When zinc-blende GeSi (F-43m) is calculated with hybrid DFT (HSE06), the theoretical smallest valence-to-conduction band separation at the same k-point is 2.62 eV.

When wurtzite-derived N₃PZn₂ is calculated with hybrid DFT (HSE06), the theoretical smallest valence-to-conduction band separation at the same k-point is 4.97 eV.